Computed values

formula; space group; functional; net magnetic moment [μB per atom]
MnAl3; P-6m2; DFT-r2SCAN; 0.09